Simulation summary

| Formula | Symmetry | System | Functional | Remark | Result |
|---|---|---|---|---|---|
| Zr3Cu4Si6 | No. 139 | crystal structure from r2SCAN | r2SCAN + Boltzmann transport with a constant mean free path | this method missed its lab check; so anisotropic that a polycrystal's value can lie far from the mean | weak-field ordinary Hall coefficient at 295 K with the magnetic field along the a axis 4.47 ×10⁻¹⁰ m³/C; weak-field ordinary Hall constant at 295 K for a c-axis field (positive if hole-like) 1.74 ×10⁻¹⁰ m³/C; direction-averaged ordinary low-field Hall coefficient RH at 295 K (negative for electrons) 3.56 ×10⁻¹⁰ m³/C |
| GeCl4/Si(100)-(2×1)-H (one H bonded to each dimer atom) | - | non-dissociative adsorption, θ = 0.85 nm⁻² | r2SCAN+rVV10 | at best metastable, as a reacted form is lower in r2SCAN+rVV10 | net QTAIM charge of the adsorbate -0.02 e; adsorption-induced change in vacuum level, ΔE_vac -0.01 eV |
| Th at the coincidence-site interface joining Ir(111) to TiN(001) | - | 1 solute per 1.02 nm², 16:11 surface unit cell match, twist angle 4.3°, TiN strain 3.6% and 0.3% | RPBE | the same calculation in r2SCAN missed its lab check; an idealized interface, with no sites tried inside the TiN | solute-induced change in the work of separation per solute atom in the Rice-Wang model, solute on the Ir side after fracture (negative = embrittling) -2.12 eV |
| Al | No. 225 | relaxed [100] tensile loading at a fixed hydrostatic pressure of −2 GPa, stress and strain measured from equilibrium at that pressure | RPBE | - | true tensile stress σ at ε = 15% 6.80 GPa; true tensile stress σ at ε = 17.5% 7.51 GPa |